## RbLiCd₃S₄ (Cm, #8)
r²SCAN results
cell volume per atom: 25 Å³ per atom

## Hf₅Ag₃B (P6₃/mcm, #193)
r²SCAN+rVV10 results
net magnetic moment μ: 0.0 Bohr magnetons per atom

## SrLaScO₄ (Cmc2₁, #36)
r²SCAN+U results
net magnetic moment μ: 0.0 Bohr magnetons per atom

## CsFeTiO₄ (R-3m, #166)
r²SCAN+U results
net magnetic moment μ: 0.0 Bohr magnetons per atom

## Sr₂TiSnO₆ (Fm-3m, #225)
r²SCANh results
computed band gap: 4.5 eV

## LaNi₈ (R-3m, #166)
r²SCAN results
cell volume per atom: 13 Å³ per atom

## RhAsSe (Pca2₁, #29)
r²SCAN results
mass density: 8.02 g cm⁻³
energy above the lowest-energy combination of other phases: -131 meV per atom
cohesive energy: 4.29 eV per atom
experimental value: RhAsSe (pyrite-type derivative): density 8.16 g/cm³ (298 K, X-ray density)

## NbSeS (P6₃mc, #186)
optB86b-vdW results
computed band gap: 0.0 eV

## LiInBr₂ (I4/mcm, #140)
r²SCAN+rVV10 results
E_f: -1.2 eV per atom

## Cs2Zn3SnAs4 (P42/mcm)
HSE results
computed band gap: 0.4 eV

## MnFeVO₆ (P2₁, #4)
r²SCAN+U results
cell volume per atom: 10 Å³ per atom

## Ba₂Pd₃O₄Cl₂ (I4/mmm, #139)
r²SCAN results
remark: the magnetic order is undecided
largest local moment: 0.08 Bohr magnetons
magnetization: 0.02 T
energy advantage of parallel spin alignment over the best alternative arrangement: 1 meV per magnetic atom

## RaMn₂ThO₆ (P4/mmm, #123)
r²SCAN+U results
largest local moment: 3.46 Bohr magnetons
magnetization: 0.74 T
spin polarization ratio at the Fermi energy (absolute value): 100 %
energy advantage of parallel spin alignment over the best alternative arrangement: 24 meV per magnetic atom

## MnCO₃·H₂O (P2₁/c, #14), double counting: following, kelvin: 600
PBEsol+DMFT at 600 K results
relative DMFT spectral weight of the magnetic ions at the poorer gap edge (taken as 0 for no gap or a gap set by a wide band): 6 %
average long-lived magnetic moment of the Mn atoms from DMFT: 4.9 Bohr magnetons

## Re₃S₃I₂Cl (P-1, #2)
GGA-PBE results
cell volume per atom: 33 Å³ per atom

## CoI₆ (I4₁/a, #88)
r²SCAN+U+rVV10 results
largest local moment: 2.55 Bohr magnetons
magnetization: 0.00 T
energy advantage of parallel spin alignment over the best alternative arrangement: -4 meV per magnetic atom